Compound  Symmetry  Theory  DMFT magnetic-ion character of the band-edge states (lesser of the two edge values, 0 if there is no gap or a broad band defines it) [%]
Co3Sn7  Im-3m  PBEsol+DMFT at 600 K with a fixed double counting  0.00